Simulation summary

Within r²SCAN, Ag4MnS8Y3 (space group #12) is found to have a fractional change in magnetic moment per fractional change in volume of 0.04 and a bulk modulus of 52.0 GPa.

Within r2SCAN+rVV10, MnS5Ta2 (space group #63) (remark: elastically unstable) is found to have a density of 5.83 g/cm³.

Within r²SCAN, TaV4W5 (space group P4/mmm) is found to have an unscreened Drude plasma frequency ħω_p of 7.01 eV, a minimum unscreened ħω_p over polarizations of 6.25 eV, an energy of the lowest plasmon mode of 23.99 eV, a −Re(ε)/Im(ε) at a wavelength of 633 nm of 0.03, a solar absorptance at zero transmittance of 35 % and a luminous transmittance T_lum for a 10 nm thin film of 19 %.

Within r2SCAN+U+rVV10, Br6MnSrTl (space group #147) is found to have a formation enthalpy of -1.38 eV atom⁻¹.

Within r²SCAN, AuNbPt (space group #63) is found to have a ρλ figure of merit along the worst transport axis of 30.8 ×10⁻¹⁶ Ω m².

Within r2SCAN shifted to the HSE06 gap, BiC2FrO6 (space group #15) is found to have a n∞ of 1.76, an ε∞ of 3.10, a n at 589 nm of 1.79, a long-wavelength birefringence of 0.083, a double refraction for 589 nm light of 0.086 and an Abbe number Vd of 42.

Within r²SCAN, Ir2TiV5 (space group #115) is found to have a bulk elastic modulus of 242 GPa.

AuBa4Pt2 (space group #122) was studied in r²SCAN, where its cell volume per atom equals 33.5 Å3/atom.

LaN4Nb2Ni (space group #63) was studied in r²SCAN, where its shortest Ni–N distance equals 1.92 Å, its shortest Nb–N distance equals 2.05 Å and its shortest La–N distance equals 2.40 Å.

F11OV4 (space group #1) was studied in HSE06, where its highest V on-site moment magnitude within atom-centered spheres equals 1.53 μB and its highest O on-site moment magnitude within atom-centered spheres equals 0.17 μB.

Within r²SCAN, Al3FeGe2Y3 (space group #189) is found to have a plasma frequency of 0.36 eV, a square root of the mean-square Fermi velocity of 1.64 ×10⁵ m/s, a product of resistivity and mean free path of 748 ×10⁻¹⁶ Ω m², a lowest Drude plasma frequency of 0.32 eV, a maximum plasma energy ħω_p of 0.44 eV and a product of bulk resistivity and mean free path (ρ0λ) along the optimal axis of 499 ×10⁻¹⁶ Ω m².

Within r2SCAN+rVV10, I6KPaTl (space group #163) is found to have an average Bader charge of K of 0.83 e, an average Bader charge of Tl of 0.64 e, an average Bader charge of Pa of 2.11 e and an average Bader charge of I of -0.60 e.

Within r2SCAN+rVV10, F6I2Sb (space group #2) is found to have an electron band mass of 18.00 m0.

NbScW4 (space group #216) was studied in r²SCAN, where its rigidity modulus equals 96.9 GPa, its Young's modulus (Y) equals 254 GPa, its Poisson ratio equals 0.31, its density equals 13.6 g/cm³, its bulk modulus equals 225 GPa and its universal elastic anisotropy index equals 0.12.

Within r2SCAN+U shifted to the HSE06 gap, BaMoO6V (space group #5) is found to have an index of refraction at 589 nm for light polarized 19° from the c-axis of 2.06, a refractive index at 589 nm for light polarized along b of 2.40 and a real part of the refractive index at 589 nm with the electric field 21° off the a axis of 2.40.

AgKSe2 (space group #15) was studied in r2SCAN+rVV10, where its electron effective mass along b equals 0.34 m0, its effective electron mass at 5° to the a direction equals 0.58 m0 and its electron effective mass at 5° from the normal to the ab plane equals 1.6 m0.

Within r²SCAN, Au2Zn2In (space group I4/mmm) is found to have an ε2^inter(0.5 eV) of 69, an ε2^inter(0.75 eV) of 65, an ε2^inter(1 eV) of 68, an ε2^inter(1.25 eV) of 34, an ε2^inter(1.5 eV) of 27 and an ε2^inter(2 eV) of 21.

Mo2Rh5Ir (space group Amm2) was studied in r²SCAN, where its mean interband ε″ (800–2500 nm) equals 53.

Within r²SCAN, Co2Y2Zn3 (space group #12) is found to have a stiffness coefficient c11 of 132 GPa, a stiffness coefficient c12 of 50.0 GPa, a stiffness coefficient c13 of 69.9 GPa, a stiffness coefficient c22 of 154 GPa, a stiffness coefficient c23 of 68.4 GPa and a stiffness coefficient c33 of 142 GPa.

Ba5Te6Y (space group #12) was studied in r2SCAN+rVV10, where its average Bader charge of Ba equals 1.35 e, its average Bader charge of Y equals 1.85 e and its average Bader charge of Te equals -1.44 e.

ClCoS (space group #59) was studied in HSE06, where its calculated bandgap equals 1.18 eV.

Within r2SCAN+rVV10, BF6In3 (space group #63) is found to have an In 5s electron count per atom (filled states) of 1.7, a centroid of the occupied In 5s PDOS (E_VBM = 0) of -2.21 eV, an In 5p electron count per atom (filled states) of 0.6, a centroid of the occupied In 5p PDOS (E_VBM = 0) of -3.54 eV, a B 2p electron count per atom (filled states) of 0.8 and a centroid of the occupied B 2p PDOS (E_VBM = 0) of -8.07 eV.

Within r²SCAN, Cu3Ga2Ni (space group #12) is found to have a volume-normalised absorption cross-section of a small spherical particle in water over 400–700 nm of 18 μm²/μm³ and a volume-normalised absorption cross-section of a small spherical particle in water over 700–1350 nm of 4.5 μm²/μm³.

Within r²SCAN, B4F2Gd4O11 (space group #15) is found to have a F-site Vzz of -2.55 ×10²¹ V/m² and an EFG asymmetry parameter η at the F site of 0.61.